Computed values

Q: What does HSE06 give for the (11-20) Al1 Cl1 Hg1 S1 surface [P3m1] (thickness t = 3.6 Å)?
A: The surface energy σ is 0.12 J m-2.

Task: estimate the HISS+SOC result for the (11-20) Ba1 Cu2 In1 surface [R-3m] (thickness t = 9.0 Å) (remark: doubtful: it includes the strain energy of another functional's geometry).
Answer: surface energy σ 0.78 J m-2

Q: What does r2SCAN+SOC give for the (110) Ru3 Ti5 surface [P4/mmm] (thickness t = 10.8 Å) (remark: doubtful: it includes the strain energy of another functional's geometry)?
A: The surface energy σ is 2.38 J m-2.

Q: What does PET-OMat-S (machine-learned potential) give for the (100) B2 Ir1 surface [Pmmn] (thickness t = 7.8 Å)?
A: The surface energy σ is 1.75 J m-2.

Task: estimate the PBEsol result for the (100) Hf1 Si1 Ta1 surface [P4/nmm] (thickness t = 5.7 Å).
Answer: surface energy σ 2.68 J m-2

Task: estimate the PET-OMAD-S (machine-learned potential) result for the (001) surface of TiCoP [Pnma] (6.8 Å film).
Answer: surface energy σ 2.74 J m-2

Task: estimate the EAM (force field) result for the (10-11) Co1 Fe2 Ni2 surface [R-3m] (thickness t = 6.4 Å).
Answer: surface energy σ 1.93 J m-2

Q: What does r2SCAN give for the (100) surface of Cu2BSe3 [Cmc21] (11.0 Å film)?
A: The surface energy σ is 0.36 J m-2.

Q: What does SG4 give for the (110) C3 N2 Zr6 surface [C2/m] (thickness t = 4.7 Å) (remark: doubtful: it includes the strain energy of another functional's geometry)?
A: The surface energy σ is 2.67 J m-2.

Q: What does r2SCAN give for the (010) Cd1 Mg2 O4 Zn1 surface [Cm] (thickness t = 5.0 Å)?
A: The surface energy σ is 1.23 J m-2.

Task: estimate the HSE06 result for the (100) Ca1 Ga4 surface [I4/mmm] (thickness t = 10.8 Å) (remark: doubtful: it includes the strain energy of another functional's geometry).
Answer: surface energy σ 0.68 J m-2

Q: What does LDA give for the (010) Al3 As2 In1 P2 surface [Cm] (thickness t = 10.0 Å) (remark: doubtful: it includes the strain energy of another functional's geometry)?
A: The surface energy σ is 0.92 J m-2.

Q: What does r2SCAN+D3(BJ)-ATM give for the (001) Ca5 Pd2 surface [C2/c] (thickness t = 3.8 Å)?
A: The surface energy σ is 0.75 J m-2.

Task: estimate the PET-OMat-S (machine-learned potential) result for the (10-11) surface of Bi [P63/mmc] (7.7 Å film).
Answer: surface energy σ 0.47 J m-2
As measured, Bi (phase not stated) has a mean surface energy of 0.5 J/m² (513 K).

Q: What does HSE06 give for the (101) Co2 V2 Zn1 surface [P4/mbm] (thickness t = 9.9 Å) (remark: doubtful: it includes the strain energy of another functional's geometry)?
A: The surface energy σ is 2.71 J m-2.

Task: estimate the PBEsol result for the (101) Nb5 Se4 surface [I4/m] (thickness t = 12.9 Å).
Answer: surface energy σ 1.50 J m-2

Q: What does BEEF-vdW give for the (101) surface of Ti2WGe2 [P4/mbm] (12.3 Å film) (remark: doubtful: it includes the strain energy of another functional's geometry)?
A: The surface energy σ is 2.09 J m-2.

Task: estimate the HSE06 result for the (110) Al1 Pd1 surface [P213] (thickness t = 3.4 Å) (remark: doubtful: it includes the strain energy of another functional's geometry).
Answer: surface energy σ 1.74 J m-2

Q: What does HSE06 give for the (100) ordered Hf0.5Ti0.5S2 surface [P21] (thickness t = 11.6 Å)?
A: The surface energy σ is 0.48 J m-2.

Task: estimate the HSE06 result for the (101) Ag1 Sn1 surface [I4/m] (thickness t = 8.9 Å) (remark: doubtful: it includes the strain energy of another functional's geometry).
Answer: surface energy σ 0.46 J m-2

Q: What does PBEsol give for the (100) Cr1 Fe5 Ni6 surface [C2/m] (thickness t = 6.1 Å) (remark: doubtful)?
A: The surface energy σ is 2.48 J m-2.

Task: estimate the HSE03 result for the (100) F1 Mn1 Ra1 Sb1 surface [P4/nmm] (thickness t = 9.0 Å) (remark: not the ground state; doubtful: it includes the strain energy of another functional's geometry).
Answer: surface energy σ 0.95 J m-2

Q: What does WC give for the (100) Ge2 Nb1 Ta2 surface [P4/mbm] (thickness t = 3.4 Å) (remark: doubtful: it includes the strain energy of another functional's geometry)?
A: The surface energy σ is 2.40 J m-2.

Task: estimate the EAM (force field) result for the (110) Pt8 Ta1 surface [I4/mmm] (thickness t = 11.8 Å).
Answer: surface energy σ 1.97 J m-2